formula & system & theory & remark & log10 of the prefactor of the reaction from the adsorbed state in s⁻¹ (400 °C) & log10 of the rate constant of the reaction from the adsorbed state in s⁻¹ (400 °C) \\
\hline
a-SiO$_2$ with a surface OH coverage of 4.1 per nm² & reaction [C2H3O2]* + MoO2Cl2 → Cl* + [C2H3O2]MoO2Cl at a full inhibitor layer of acetic acid (bound by AcOH + OH* → C2H3O2* + H2O; 3.4 per nm²), less one molecule per cell,, 1.45 nm² cell, gas at 10 Pa & transition-state theory on r2SCAN+rVV10 & not checked against measurements; one patch of a glass that a learned potential made; the slab has a lower form; with estimated vibrations & 13.2 & 1.4 \\